- protonolysis reaction Al(C2H5)3(g) + HCOOH(g) → Al(C2H5)2(HCOO)(g) + C2H6(g): ωB97X-D3(BJ) change in entropy from reactants to products at 298 K and 1 bar -36.0 J/(mol K), zero-point energy correction to the reaction enthalpy 5.1 kJ mol⁻¹
- gas-phase reaction CH3C(O)OH + Si(CH3)(OSiH3)3 → CH4 + Si(OSiH3)3(OC(O)(CH3)), second reactant: a molecular model of a methyl; surface modeled: a low-k organosilicate: ωB97X-D3(BJ) change in entropy from reactants to products at 298 K and 1 bar -38.0 J/(mol K), zero-point energy correction to the reaction enthalpy -2.7 kJ mol⁻¹
- the gas-phase silylation SiH2Cl2 + Si2Cl6 → SiH2ClSiCl3 + SiCl4: ωB97X-D3(BJ) change in entropy from reactants to products at 298 K and 1 bar 4.9 J/(mol K), zero-point energy correction to the reaction enthalpy -0.9 kJ mol⁻¹
- the gas-phase oxidative addition RhCl(CO) + CH4 → RhH(CH3)Cl(CO): ωB97X-D3(BJ) change in entropy from reactants to products at 298 K and 1 bar -127.2 J/(mol K), zero-point energy correction to the reaction enthalpy 3.1 kJ mol⁻¹
- oxidative addition reaction [Rh(acac)] + SiH4 → [RhH(SiH3)(acac)] in the gas phase, acac: acetylacetonate: ωB97X-D3(BJ) (remark: a ground state's spin is unsure; the bond is only partly broken in the product) change in entropy from reactants to products at 298 K and 1 bar -164.5 J/(mol K), zero-point energy correction to the reaction enthalpy 9.8 kJ mol⁻¹
- gas-phase abstraction Pt(CH3)2(cod) + OH → Pt(cyclo[CH2CH2CHCHCH2CHCHCH])(CH3)2 + H2O, cod: 1,5-cyclooctadiene: ωB97X-D3(BJ) change in entropy from reactants to products at 298 K and 1 bar 21.1 J/(mol K), zero-point energy correction to the reaction enthalpy -3.7 kJ mol⁻¹
- insertion reaction Ti(CH3)Cl3 + SiH2 → Ti(SiH2CH3)Cl3 in the gas phase: ωB97X-D3(BJ) change in entropy from reactants to products at 298 K and 1 bar -148.0 J/(mol K), zero-point energy correction to the reaction enthalpy 19.3 kJ mol⁻¹
- Hf(CH3O)4 + Al(CH3)3 → Hf(CH3O)3(CH3) + Al(CH3O)(CH3)2 (gas-phase ligand exchange): ωB97X-D3(BJ) change in entropy from reactants to products at 298 K and 1 bar 14.6 J/(mol K), zero-point energy correction to the reaction enthalpy 1.9 kJ mol⁻¹
- gas-phase reaction MoH2Cp2 + SiH3OH → MoH(OSiH3)Cp2 + H2, second reactant: a molecular model of a lone silanol, in its smallest model; surface modeled: silica: ωB97X-D3(BJ) change in entropy from reactants to products at 298 K and 1 bar -56.8 J/(mol K), zero-point energy correction to the reaction enthalpy -14.4 kJ mol⁻¹
- gas-phase ligand exchange Al(CH3CH(CH3)O)(CH3)2 + Si2H6 → AlH(CH3CH(CH3)O)(CH3) + CH3SiH2SiH3: ωB97X-D3(BJ) change in entropy from reactants to products at 298 K and 1 bar -1.0 J/(mol K), zero-point energy correction to the reaction enthalpy 1.5 kJ mol⁻¹
- the gas-phase protolysis AlH(CH3)2 + N2H4 → Al(NH2NH)(CH3)2 + H2: ωB97X-D3(BJ) change in entropy from reactants to products at 298 K and 1 bar -48.6 J/(mol K), zero-point energy correction to the reaction enthalpy -15.7 kJ mol⁻¹
- the gas-phase oxidative addition Co(CH2CHCH2)(CO)2 + H2O → CoH(CH2CHCH2)(OH)(CO)2: ωB97X-D3(BJ) (remark: a species has a lower, rearranged form) change in entropy from reactants to products at 298 K and 1 bar -155.2 J/(mol K), zero-point energy correction to the reaction enthalpy 4.8 kJ mol⁻¹
- gas-phase oxidative addition Ir(C2H4)Cp + NH3 → IrH(C2H4)(NH2)Cp: ωB97X-D3(BJ) change in entropy from reactants to products at 298 K and 1 bar -156.9 J/(mol K), zero-point energy correction to the reaction enthalpy 9.3 kJ mol⁻¹
- abstraction reaction RuOF4 + H → RuOF3 + HF in the gas phase: ωB97X-D3(BJ) change in entropy from reactants to products at 298 K and 1 bar 72.0 J/(mol K), zero-point energy correction to the reaction enthalpy 13.2 kJ mol⁻¹
- gas-phase reaction MoOF4 + cyclo[OSiH2OSiH2OSiH2OSiH2] → MoO(OSiH2OSiH2OSiH2OSiH2F)F3, second reactant: a molecular model of a siloxane ring of four Si; surface modeled: silica: ωB97X-D3(BJ) (remark: the new group bends back onto the metal, which a surface may not allow) change in entropy from reactants to products at 298 K and 1 bar -181.4 J/(mol K), zero-point energy correction to the reaction enthalpy 6.1 kJ mol⁻¹
- gas-phase ligand exchange Ni(CH2CHCH2)Cp + SiH3N(CH3)2 → Ni(N(CH3)2)Cp + SiH3CH2CHCH2: ωB97X-D3(BJ) change in entropy from reactants to products at 298 K and 1 bar 38.4 J/(mol K), zero-point energy correction to the reaction enthalpy -5.6 kJ mol⁻¹
- addition MoO2F2(g) + N2H4(g) → MoO(NH2NH)(OH)F2(g): ωB97X-D3(BJ) change in entropy from reactants to products at 298 K and 1 bar -176.7 J/(mol K), zero-point energy correction to the reaction enthalpy 7.3 kJ mol⁻¹
- ZrF4 + AlCl3 → ZrClF3 + AlCl2F (gas-phase ligand exchange): ωB97X-D3(BJ) change in entropy from reactants to products at 298 K and 1 bar 20.3 J/(mol K), zero-point energy correction to the reaction enthalpy 0.5 kJ mol⁻¹
- ligand-exchange channel of the gas-phase NbBr5 + SiH3N(CH3)2 reaction leading to Nb(N(CH3)2)Br4 + SiH3Br: ωB97X-D3(BJ) change in entropy from reactants to products at 298 K and 1 bar 0.9 J/(mol K), zero-point energy correction to the reaction enthalpy -0.4 kJ mol⁻¹
- gas-phase ligand exchange Ru(C2H5)Cp(CO)2 + Si2H6 → RuHCp(CO)2 + CH3CH2SiH2SiH3: ωB97X-D3(BJ) change in entropy from reactants to products at 298 K and 1 bar 25.5 J/(mol K), zero-point energy correction to the reaction enthalpy 1.2 kJ mol⁻¹
- gas-phase oxidative addition RhCp(CO) + CH3OH → RhH(CH3O)Cp(CO): ωB97X-D3(BJ) change in entropy from reactants to products at 298 K and 1 bar -169.9 J/(mol K), zero-point energy correction to the reaction enthalpy 1.5 kJ mol⁻¹
- vapor-phase oxidative addition (OA) step Pt(CH3)2 + CH4 → PtH(CH3)3: ωB97X-D3(BJ) (remark: a species has a lower, rearranged form) change in entropy from reactants to products at 298 K and 1 bar -131.2 J/(mol K), zero-point energy correction to the reaction enthalpy 0.8 kJ mol⁻¹
- gas-phase abstraction Ru(cymene)(chd) + H → Ru(cyclo[C(CH(CH2)(CH3))CHCHC(CH3)CHCH])(chd) + H2, chd: 1,3-cyclohexadiene, cymene: p-cymene: ωB97X-D3(BJ) change in entropy from reactants to products at 298 K and 1 bar 25.4 J/(mol K), zero-point energy correction to the reaction enthalpy -13.1 kJ mol⁻¹
- gas-phase oxidative addition RhCp(CO) + CH3CH2I → Rh(C2H5)CpI(CO): ωB97X-D3(BJ) change in entropy from reactants to products at 298 K and 1 bar -186.6 J/(mol K), zero-point energy correction to the reaction enthalpy 8.9 kJ mol⁻¹